DFT results

[HSE06] Si-I, aluminum in an interstitial position, in the q = +1 charge state (remark: from a small supercell, whose images affect the defect strongly): shortest Al–Si distance around Al (×4) = 2.48 Å, longitudinal force constant ΦL(Al–Si) for the 4 Si atoms nearest to Al = 5.3 eV/Å², Al–Si distance (5th to 10th nearest Si atoms) = 2.75 Å, radial spring constant between aluminum and the 5th to 10th closest silicon atoms = 2.0 eV/Å²